With r²SCAN, we obtain for Al alloyed with V (T = 550 K) a lattice volume expansion per solute atom of -3.06 Å^3.